DFT-r2SCAN run on tetragonal Al2SiTe (space group I-42d), elements: Al and Si finished: ΔE for the lowest-energy Al↔Si site swap = 2.08 eV